[r²SCAN] orthorhombic Sc4Rh3Ge (Pmmm): interband ε_2 at 3 eV = 10, interband ε_2 at 5 eV = 12
[r²SCAN] LaYW2C3 (Cm): interband ε_2 at 3 eV = 10, interband ε_2 at 5 eV = 8.8
[r²SCAN] cubic YScIrPd (F-43m): interband ε_2 at 0.5 eV = 13, interband ε_2 at 0.75 eV = 31, interband ε_2 at 1 eV = 27, interband ε_2 at 1.25 eV = 22, interband ε_2 at 1.5 eV = 25, interband ε_2 at 2 eV = 13
[r2SCAN+rVV10] monoclinic Ta2PtTe6 (C2/m): interband ε_2 at 0.5 eV = 6.1, interband ε_2 at 0.75 eV = 7.4, interband ε_2 at 1 eV = 10, interband ε_2 at 1.25 eV = 14, interband ε_2 at 1.5 eV = 11, interband ε_2 at 2 eV = 11
[r²SCAN] hexagonal CaGaSi (P63/mmc): interband ε_2 at 3 eV = 14, interband ε_2 at 5 eV = 7.6
[r2SCAN+rVV10] tetragonal BaSr2SbN (P4/mmm): interband ε_2 at 0.5 eV = 0.49, interband ε_2 at 0.75 eV = 0.55, interband ε_2 at 1 eV = 0.63, interband ε_2 at 1.25 eV = 1.8, interband ε_2 at 1.5 eV = 2.8, interband ε_2 at 2 eV = 5.1
[r²SCAN] LaMg2Zn2In2 (R-3m): interband ε_2 at 3 eV = 14, interband ε_2 at 5 eV = 4.8
[r²SCAN] LaCu3Ga2 (Cmmm): interband ε_2 at 3 eV = 11, interband ε_2 at 5 eV = 9.7